Calculated properties

formula & symmetry & system & method & remark & result \\
\hline
B1 lanthanum monosulfide & - & (001) plane strained biaxially by -0.8% & PET-OMat-S (machine-learned potential) & - & E$_{strained}$ − E$_{unstrained}$ 2.034 meV per atom; mean in-plane stress σ$_∥$ (positive = tensile) -1.645 GPa \\
zinc-blende indium phosphide & - & [111] axis strained uniaxially by -1% & GFN1-xTB (tight binding) & - & E$_{strained}$ − E$_{unstrained}$ 0.693 meV per atom; uniaxial stress σ (positive in tension) -0.848 GPa \\
graphite (C) & P63/mmc & +1% biaxial strain in the (0001) plane, other dimensions held & rev-vdW-DF2 & - & E$_{strained}$ − E$_{unstrained}$ 6.072 meV per atom; mean in-plane stress σ$_∥$ (positive = tensile) 11.94 GPa \\
α-GeTe & R3m & -2% uniaxial strain along [1-100] & SevenNet-l3i5 (machine-learned potential) & - & E$_{strained}$ − E$_{unstrained}$ 1.867 meV per atom; uniaxial stress σ (positive in tension) -1.032 GPa \\
AlBN$_2$ & P$\bar{4}$m2, No. 115 & shear strain of +4.5% between the [001] and [100] directions & PET-MAD-S 1.6+D3(BJ) (machine-learned potential) & - & E$_{strained}$ − E$_{unstrained}$ 11.48 meV per atom; tangential stress 10.21 GPa \\
cubic boron arsenide & - & (110) plane strained biaxially by +2.4% & GFN1-xTB (tight binding) & - & E$_{strained}$ − E$_{unstrained}$ 17.11 meV per atom; mean in-plane stress σ$_∥$ (positive = tensile) 8.379 GPa \\
SrGaSnH & P3m1, No. 156 & [0001] axis strained uniaxially by +1.5% & PBE+D3 & - & E$_{strained}$ − E$_{unstrained}$ 0.730 meV per atom; uniaxial stress σ (positive in tension) 0.695 GPa \\
cubic antiperovskite potassium auride oxide & - & (001) plane strained biaxially by -1% & r2SCAN & - & E$_{strained}$ − E$_{unstrained}$ 1.221 meV per atom; mean in-plane stress σ$_∥$ (positive = tensile) -0.577 GPa \\
PtS (platinum(II) sulfide) & P4$_2$/mmc, No. 131 & [001] axis strained uniaxially by -1.5% & r2SCAN & - & E$_{strained}$ − E$_{unstrained}$ 2.688 meV per atom; uniaxial stress σ (positive in tension) -3.061 GPa \\
ZB gallium arsenide & - & [110] axis strained uniaxially by -1.5% & PBE & - & E$_{strained}$ − E$_{unstrained}$ 1.891 meV per atom; uniaxial stress σ (positive in tension) -1.619 GPa \\
zinc-blende ZnSe & F-43m & -2.4% uniaxial strain along [001] & PET-OMat-S (machine-learned potential) & - & E$_{strained}$ − E$_{unstrained}$ 1.935 meV per atom; uniaxial stress σ (positive in tension) -1.065 GPa \\
rutile tin dioxide & P4$_2$/mnm, No. 136 & (001) plane strained biaxially by +2.25% & rigid-ion Morse (force field) & - & E$_{strained}$ − E$_{unstrained}$ 14.81 meV per atom; mean in-plane stress σ$_∥$ (positive = tensile) 8.481 GPa \\
ScGaN2 & P3m1 & -1% biaxial strain in the (0001) plane & r2SCAN & - & E$_{strained}$ − E$_{unstrained}$ 1.736 meV per atom; mean in-plane stress σ$_∥$ (positive = tensile) -2.513 GPa \\
CaAlSiH & P3m1, No. 156 & (0001) plane strained biaxially by -2% & PET-OMAD-S (machine-learned potential) & - & E$_{strained}$ − E$_{unstrained}$ 7.242 meV per atom; mean in-plane stress σ$_∥$ (positive = tensile) -3.526 GPa \\
rock-salt YS & Fm-3m & +2% uniaxial strain along [110], other dimensions held & PET-OMat-S (machine-learned potential) & - & E$_{strained}$ − E$_{unstrained}$ 3.327 meV per atom; uniaxial stress σ (positive in tension) 2.466 GPa \\
wurtzite aluminum nitride & P6$_3$mc, No. 186 & [1$\bar{1}$00] axis strained uniaxially by -1.5% & PET-MAD-S 1.6 (machine-learned potential) & - & E$_{strained}$ − E$_{unstrained}$ 2.333 meV per atom; uniaxial stress σ (positive in tension) -4.872 GPa \\
rock-salt strontium selenide & - & [001] axis strained uniaxially by -0.75% & PET-OMAD-S (machine-learned potential) & - & E$_{strained}$ − E$_{unstrained}$ 0.531 meV per atom; uniaxial stress σ (positive in tension) -0.769 GPa \\
B1 lead selenide & - & (001) plane strained biaxially by +1.5% & GFN1-xTB (tight binding) & - & E$_{strained}$ − E$_{unstrained}$ 10.12 meV per atom; mean in-plane stress σ$_∥$ (positive = tensile) 4.006 GPa \\
TiSb2 & I4/mcm & +1% biaxial strain in the (001) plane & PET-OMat-S (machine-learned potential) & - & E$_{strained}$ − E$_{unstrained}$ 2.047 meV per atom; mean in-plane stress σ$_∥$ (positive = tensile) 1.407 GPa \\
Sc$_2$InN$_3$ & I4/mmm, No. 139 & (001) plane strained biaxially by +0.75% & PET-OMat-S (machine-learned potential) & - & E$_{strained}$ − E$_{unstrained}$ 1.363 meV per atom; mean in-plane stress σ$_∥$ (positive = tensile) 2.371 GPa \\
TiMoN2 & Imm2 & -1.6% biaxial strain in the (001) plane & r2SCAN & - & E$_{strained}$ − E$_{unstrained}$ 13.79 meV per atom; mean in-plane stress σ$_∥$ (positive = tensile) -14.11 GPa \\
cubic lanthanum dihydride & - & +3% biaxial strain in (001), no Poisson relaxation & SevenNet-0 (machine-learned potential) & - & E$_{strained}$ − E$_{unstrained}$ 10.28 meV per atom; mean in-plane stress σ$_∥$ (positive = tensile) 3.465 GPa \\
Heusler LiPd$_2$Ge & Fm$\bar{3}$m, No. 225 & -3% [001] uniaxial strain, lateral dimensions fixed & PET-MAD-S 1.6 (machine-learned potential) & - & E$_{strained}$ − E$_{unstrained}$ 4.010 meV per atom; uniaxial stress σ (positive in tension) -3.290 GPa \\
hcp yttrium & - & +1.5% biaxial strain in (0001), no Poisson relaxation & MEAM (force field) & - & E$_{strained}$ − E$_{unstrained}$ 4.805 meV per atom; mean in-plane stress σ$_∥$ (positive = tensile) 1.498 GPa \\
stishovite (silica) & P4$_2$/mnm, No. 136 & -3.6% [110] uniaxial strain, lateral dimensions fixed & PET-OMAD-S (machine-learned potential) & - & E$_{strained}$ − E$_{unstrained}$ 21.59 meV per atom; uniaxial stress σ (positive in tension) -26.01 GPa \\
rhombohedral Sb & R-3m & -2.25% biaxial strain in the (10-10) plane, other dimensions held & PET-MAD-S 1.6 (machine-learned potential) & - & E$_{strained}$ − E$_{unstrained}$ 8.474 meV per atom; mean in-plane stress σ$_∥$ (positive = tensile) -1.997 GPa \\
2H-silicon carbide & P6$_3$mc, No. 186 & (0001) plane strained biaxially by +3% & PET-MAD-S 1.6 (machine-learned potential) & - & E$_{strained}$ − E$_{unstrained}$ 30.61 meV per atom; mean in-plane stress σ$_∥$ (positive = tensile) 15.04 GPa \\
rock-salt titanium carbide & - & +1.6% biaxial strain in (110), no Poisson relaxation & PET-OMAD-S (machine-learned potential) & - & E$_{strained}$ − E$_{unstrained}$ 9.430 meV per atom; mean in-plane stress σ$_∥$ (positive = tensile) 9.053 GPa \\
rock-salt magnesium sulfide & - & [110] axis strained uniaxially by -3% & SevenNet-0 (machine-learned potential) & - & E$_{strained}$ − E$_{unstrained}$ 5.097 meV per atom; uniaxial stress σ (positive in tension) -3.137 GPa \\
GaBAs$_2$ & R3m, No. 160 & (0001) plane strained biaxially by -1.5% & MACE-MPA-0+D3(BJ) (machine-learned potential) & - & E$_{strained}$ − E$_{unstrained}$ 3.469 meV per atom; mean in-plane stress σ$_∥$ (positive = tensile) -2.027 GPa \\
BeZnSe$_2$ & R3m, No. 160 & (0001) plane strained biaxially by +0.5% & PET-OMAD-S (machine-learned potential) & - & E$_{strained}$ − E$_{unstrained}$ 0.442 meV per atom; mean in-plane stress σ$_∥$ (positive = tensile) 0.718 GPa \\
hcp zinc & - & [11$\bar{2}$0] axis strained uniaxially by +2.4% & r2SCAN & doubtful: the k-mesh, or the interpolation on it, may be too coarse & E$_{strained}$ − E$_{unstrained}$ 4.420 meV per atom; uniaxial stress σ (positive in tension) 3.767 GPa \\